Q: What does r2SCAN give for triclinic Al2Ga4P3As3 (P1, No. 1)?
A: The hole effective mass (harmonic mean over directions) is 0.225 m_e.